Computed values

According to PBEsol+D3(BJ), Cu2ZnO4 [No. 141] (remark: doubtful: it includes the strain energy of another functional's geometry) has an energy relative to the I41/a structure of 14.46 meV/atom.
According to optB88-vdW, Sc4ZrAg5 [P4/mmm] has a density of states within about 0.2 eV of the Fermi level of 0.973 states/eV per atom.
According to PBEsol, gamma-TaNO (+0.8% equibiaxial strain in (100)) has a mean electron effective mass of 1.19 electron masses.
According to r²SCAN, EuI3O9 [P21/c] has a volume of 15.2 Å³ per atom.